DFT-r2SCAN gives LaMgPTe in P63mc, No. 186 a theoretical density of 4.42 g/cc, a formation energy with respect to competing phases of 92 meV per atom and an atomization energy per atom of 4.17 eV per atom.
DFT-HSE06 predicts that PbMgBr4 in I41/a has a calculated VBM–CBM gap of 4.6 eV.
r2SCAN+U predicts that CoMg2O6W in R3, No. 146 has a formation enthalpy of -2.4 eV per atom.
AFQMC on cohesion (against r2SCAN) gives BeN2Si in Pmc21, No. 26 an auxiliary-field quantum Monte Carlo correction to the cohesive energy of 0.00 eV per atom.
r2SCAN+U predicts that Cl6CrMo in P-62m, No. 189 has a cell volume per atom of 27 Å³/atom.
DD-r2SCANH with spin-orbit coupling gives LuO8Rb5 in I222, No. 23 a DD-r²SCANH direct–fundamental gap difference Eg,dir − Eg of 0.02 eV.
r2SCAN+D4 gives PtSe2 in P21/c a formation enthalpy of -0.3 eV per atom.
optB86b-vdW gives CuPa2 in R-3m, No. 166 a theoretical density of 13.59 g/cc and a density of states at the Fermi level of 1.756 per eV per atom.